bare Ru(0001) surface, reaction [C5H6O2]H* + Hf(OtBu)4 → [C5H6O2]Hf(OtBu)3* + tBuOH (Hf(OtBu)4 = tetrakis(tert-butoxo)hafnium) at a full inhibitor layer of acetylacetone (enol) (bound by Hacac → C5H7O2* + ½ H2; 2.5 per nm²), 1.57 nm² cell, gas at 10 Pa
functional: transition-state theory on optB88-vdW//r²SCAN+rVV10
remark: not checked against measurements; with estimated vibrations
Arrhenius activation energy of the reaction from the adsorbed state (250 °C): 0.80 eV
log10 of the rate constant of the reaction from the adsorbed state in s⁻¹ (250 °C): 4.1
log10 of the reverse rate constant in s⁻¹ (250 °C): 8.0
Arrhenius activation energy of desorption of the gaseous product (250 °C): 1.15 eV
log10 of the rate constant of desorption of the gaseous product in s⁻¹ (250 °C): 3.3
log10 of the reaction probability per collision (250 °C): -8.2

a-Si<sub>3</sub>N<sub>4</sub> with an areal density of 4.3 per nm² for NH<sub>2</sub> and 4.3 per nm² for NH, reaction N-H* + MoO2Cl2 → N-MoO2Cl* + HCl at a full inhibitor layer of HCOOH (bound by HCOOH + NH2* → CHO2* + NH3; 4.3 per nm²), less one molecule per cell,, 1.16 nm² cell, gas at 10 Pa
functional: transition-state theory on rev-vdW-DF2//r²SCAN+rVV10
remark: not checked against measurements; its edge-sharing tetrahedra may be unusually reactive; one patch of a glass that a learned potential made; the slab has a lower form; with estimated vibrations
Arrhenius activation energy of the reaction from the adsorbed state (400 °C): 1.13 eV
log10 of the rate constant of the reaction from the adsorbed state in s⁻¹ (400 °C): 4.7
log10 of the reverse rate constant in s⁻¹ (400 °C): 7.3
Arrhenius activation energy of desorption of the gaseous product (400 °C): 0.38 eV
log10 of the rate constant of desorption of the gaseous product in s⁻¹ (400 °C): 11.8
log10 of the reaction probability per collision (400 °C): -5.5

amorphous SiO2 with 4.1 OH per nm², reaction O-H* + Ru(EtCp)2 → O-Ru(EtCp)* + EtCpH (Ru(EtCp)2 = bis(ethylcyclopentadienyl)ruthenium) at a full inhibitor layer of 2,2,6,6-tetramethyl-3,5-heptanedione (enol) (bound by Hthd + OH* → C11H19O2* + H2O; 1.4 per nm²), less one molecule per cell,, 1.45 nm² cell, gas at 10 Pa
functional: transition-state theory on rev-vdW-DF2//r²SCAN+rVV10
remark: not checked against measurements; one patch of a glass that a learned potential made; the slab has a lower form; with estimated vibrations
Arrhenius activation energy of the reaction from the adsorbed state (250 °C): 1.53 eV
log10 of the rate constant of the reaction from the adsorbed state in s⁻¹ (250 °C): -1.5
log10 of the reverse rate constant in s⁻¹ (250 °C): 4.4
Arrhenius activation energy of desorption of the gaseous product (250 °C): 2.02 eV
log10 of the rate constant of desorption of the gaseous product in s⁻¹ (250 °C): -3.8
log10 of the forward rate per site in s⁻¹, ignoring the reverse reaction (250 °C): -7.7

bare TiN(100) slab, reaction Ru(EtCp)(dmpd) → Ru(dmpd)* + EtCp* (Ru(EtCp)(dmpd) = (2,4-dimethylpentadienyl)(ethylcyclopentadienyl)ruthenium) at a full inhibitor layer of ethanol (bound by EtOH → C2H5O* + ½ H2; 6.7 per nm²), 1.78 nm² cell, gas at 10 Pa
functional: transition-state theory on optB88-vdW//r²SCAN+rVV10
remark: not checked against measurements; a surface atom is drawn up, over an unknown barrier; from a constrained structure, not a true saddle; with estimated vibrations
Arrhenius activation energy of the reaction from the adsorbed state (250 °C): 6.39 eV
log10 of the rate constant of the reaction from the adsorbed state in s⁻¹ (250 °C): -47.7
log10 of the reaction probability per collision (250 °C): -60.6

bare Cu(111) surface, reaction MoO2Cl2 → MoO2Cl* + Cl*, 0.88 nm² cell, gas at 10 Pa
functional: transition-state theory on r²SCAN+rVV10
remark: this method missed its lab check on sticking probabilities
Arrhenius activation energy of the reaction from the adsorbed state (250 °C): 0.08 eV
log10 of the prefactor of the reaction from the adsorbed state in s⁻¹ (250 °C): 12.2
log10 of the rate constant of the reaction from the adsorbed state in s⁻¹ (250 °C): 11.4
log10 of the reverse rate constant in s⁻¹ (250 °C): 7.2
log10 of the forward rate per site in s⁻¹, ignoring the reverse reaction (250 °C): 4.2

hydroxylated ZrO<sub>2</sub>(-111) in the monoclinic phase, with 4.5 bridging OH/nm², reaction O-H* + Ru(EtCp)2 → O-Ru(EtCp)* + EtCpH (Ru(EtCp)2 = bis(ethylcyclopentadienyl)ruthenium) at a full inhibitor layer of ethanol (bound by EtOH + OH* → C2H5O* + H2O; 4.5 per nm²), less one molecule per cell,, 1.33 nm² cell, gas at 10 Pa
functional: transition-state theory on optB88-vdW//r²SCAN+rVV10
remark: not checked against measurements; with estimated vibrations
Arrhenius activation energy of the reaction from the adsorbed state (250 °C): 2.17 eV
log10 of the rate constant of the reaction from the adsorbed state in s⁻¹ (250 °C): -8.4
log10 of the reverse rate constant in s⁻¹ (250 °C): 7.9
Arrhenius activation energy of desorption of the gaseous product (250 °C): 1.12 eV
log10 of the rate constant of desorption of the gaseous product in s⁻¹ (250 °C): 9.2
log10 of the reaction probability per collision (250 °C): -17.6

a-HfO<sub>2</sub> (6.7 OH/nm²), reaction OH* + iPrOH → OiPr* + H2O (iPrOH = isopropanol), 1.19 nm² cell, gas at 10 Pa
functional: transition-state theory on r²SCAN+rVV10
remark: this method missed its lab check on sticking probabilities; one patch of a glass that a learned potential made
Arrhenius activation energy of the reaction from the adsorbed state (250 °C): 0.44 eV
log10 of the prefactor of the reaction from the adsorbed state in s⁻¹ (250 °C): 12.8
log10 of the rate constant of the reaction from the adsorbed state in s⁻¹ (250 °C): 8.5
log10 of the reverse rate constant in s⁻¹ (250 °C): 9.8
log10 of the reaction probability per collision (250 °C): -0.4

bare W(110) surface, reaction CH3O3S* + H2 → MeSO3H + H* at a full inhibitor layer of methanesulfonic acid (bound by MeSO3H → CH3SO3* + ½ H2; 6.1 per nm²), 1.48 nm² cell, gas at 10 Pa
functional: transition-state theory on r²SCAN+rVV10
remark: this method missed its lab check on layers' densities and losses; a higher saddle may lie on the way
Arrhenius activation energy of the reaction from the adsorbed state (250 °C): 1.09 eV
log10 of the prefactor of the reaction from the adsorbed state in s⁻¹ (250 °C): 11.1
log10 of the rate constant of the reaction from the adsorbed state in s⁻¹ (250 °C): 0.6
log10 of the reverse rate constant in s⁻¹ (250 °C): 9.5
log10 of the reaction probability per collision (250 °C): -12.3

amorphous Al2O3 with 7.2 OH per nm², reaction C4H12NOSi* + H2O → C4H13NOSi + OH* at a full inhibitor layer of bis(dimethylamino)dimethylsilane (bound by SiMe2(NMe2)2 + H* → SiC4H12N* + C2H7N; 1.8 per nm²), 1.11 nm² cell, gas at 10 Pa
functional: transition-state theory on r²SCAN+rVV10
remark: this method missed its lab check on layers' densities and losses; one patch of a glass that a learned potential made; the slab has a lower form
Arrhenius activation energy of the reaction from the adsorbed state (250 °C): 1.10 eV
log10 of the prefactor of the reaction from the adsorbed state in s⁻¹ (250 °C): 12.9
log10 of the rate constant of the reaction from the adsorbed state in s⁻¹ (250 °C): 2.3
log10 of the reverse rate constant in s⁻¹ (250 °C): 12.9
log10 of the reaction probability per collision (250 °C): -7.3

a-TiO<sub>2</sub> (4.1 OH/nm²), reaction O-H* + Ru(tmm)(CO)3 → O-Ru(CO)3(tmm·H)* (Ru(tmm)(CO)3 = tricarbonyl(trimethylenemethane)ruthenium) at a full inhibitor layer of trimethoxy(propyl)silane (bound by Si(nPr)(OMe)3 + H* → SiC5H13O2* + CH4O; 2.0 per nm²), less one molecule per cell,, 1.46 nm² cell, gas at 10 Pa
functional: transition-state theory on optB88-vdW//r²SCAN+rVV10
remark: not checked against measurements; one patch of a glass that a learned potential made; with estimated vibrations
Arrhenius activation energy of the reaction from the adsorbed state (250 °C): 1.20 eV
log10 of the rate constant of the reaction from the adsorbed state in s⁻¹ (250 °C): 0.9
log10 of the reverse rate constant in s⁻¹ (250 °C): 1.8
log10 of the forward rate per site in s⁻¹, ignoring the reverse reaction (250 °C): -3.6

OH-covered wurtzite CoO(0001) (5.7 bridging OH/nm²) as a model for the native oxide on Co, reaction O-H* + Hf(NMe2)4 → O-Hf(NMe2)3* + HNMe2 (Hf(NMe2)4 = tetrakis(dimethylamido)hafnium) at a full inhibitor layer of aniline (bound by aniline + OH* → C6H6N* + H2O; 3.6 per nm²), 1.40 nm² cell, gas at 10 Pa
functional: transition-state theory on r²SCAN+rVV10
remark: not checked against measurements; with estimated vibrations
Arrhenius activation energy of the reaction from the adsorbed state (250 °C): 1.10 eV
log10 of the prefactor of the reaction from the adsorbed state in s⁻¹ (250 °C): 7.8
log10 of the rate constant of the reaction from the adsorbed state in s⁻¹ (250 °C): -2.8
log10 of the reaction probability per collision (250 °C): -15.2

bare Mo(110), reaction CF3C2H4SH → C3H4F3S* + H* (by S-H scission), 1.12 nm² cell, gas at 10 Pa
functional: transition-state theory on r²SCAN+rVV10
remark: this method missed its lab check on sticking probabilities
Arrhenius activation energy of the reaction from the adsorbed state (250 °C): 0.15 eV
log10 of the prefactor of the reaction from the adsorbed state in s⁻¹ (250 °C): 12.5
log10 of the rate constant of the reaction from the adsorbed state in s⁻¹ (250 °C): 11.1
log10 of the reverse rate constant in s⁻¹ (250 °C): -5.6
log10 of the reaction probability per collision (250 °C): 0.0

bare Co(0001) surface, reaction MoCl5 → MoCl4* + Cl* at a full inhibitor layer of 3-hexyne (bound by hexyne → C6H9* + ½ H2; 3.4 per nm²), 1.47 nm² cell, gas at 10 Pa
functional: transition-state theory on optB88-vdW//r²SCAN+rVV10
remark: not checked against measurements; each molecule is taken to wait as the bound ion; from a constrained structure, not a true saddle; the adsorbed precursor is ionized, so this holds only at about one per cell; with estimated vibrations
Arrhenius activation energy of the reaction from the adsorbed state (400 °C): 0.50 eV
log10 of the rate constant of the reaction from the adsorbed state in s⁻¹ (400 °C): 8.4
log10 of the forward rate per site in s⁻¹, ignoring the reverse reaction (400 °C): 4.1

amorphous WO<sub>3</sub> slab with a surface OH density of 4.1 per nm², modeling the native oxide on tungsten, reaction [C4H12NSi]H* + Hf(NMe2)4 → [C4H12NSi]Hf(NMe2)3* + HNMe2 (Hf(NMe2)4 = tetrakis(dimethylamido)hafnium) at a full inhibitor layer of bis(dimethylamino)dimethylsilane (bound by SiMe2(NMe2)2 + 2 H* → SiC4H13N* + C2H7N; 2.0 per nm²), 1.46 nm² cell, gas at 10 Pa
functional: transition-state theory on HSE06-D3(BJ)//r²SCAN+rVV10
remark: not checked against measurements; a structure isn't fully relaxed; from a constrained structure, not a true saddle; one patch of a glass that a learned potential made; the reference layer relaxed to a lower form; with estimated vibrations
Arrhenius activation energy of the reaction from the adsorbed state (250 °C): 1.71 eV
log10 of the rate constant of the reaction from the adsorbed state in s⁻¹ (250 °C): -6.9

amorphous MoO3 with 4.1 OH per nm² (a model of molybdenum's native oxide), carrying the product of Mo(CO)6 → Mo(CO)5* + CO, reaction Mo(CO)5* + H2 → Mo(CO)5(H2) (which leaves the surface), 1.46 nm² cell, gas at 10 Pa
functional: transition-state theory on HSE06-D3(BJ)//r²SCAN+rVV10
remark: not checked against measurements; from a constrained structure, not a true saddle; one patch of a glass that a learned potential made; the precursor's own reaction is doubtful; with estimated vibrations
Arrhenius activation energy of the reaction from the adsorbed state (250 °C): 0.51 eV
log10 of the rate constant of the reaction from the adsorbed state in s⁻¹ (250 °C): 7.4
log10 of the reaction probability per collision (250 °C): -5.1

bare Si(100) slab with buckled Si–Si dimers in p(2×2) periodicity, reaction B2H6 → B2H5* + H*, 1.18 nm² cell, gas at 10 Pa
functional: transition-state theory on r²SCAN+rVV10
remark: this method missed its lab check on sticking probabilities; a lower path may exist; other bonds change too
Arrhenius activation energy of the reaction from the adsorbed state (250 °C): 0.01 eV
log10 of the prefactor of the reaction from the adsorbed state in s⁻¹ (250 °C): 11.7
log10 of the rate constant of the reaction from the adsorbed state in s⁻¹ (250 °C): 11.6
log10 of the reverse rate constant in s⁻¹ (250 °C): -2.7
log10 of the forward rate per site in s⁻¹, ignoring the reverse reaction (250 °C): 4.0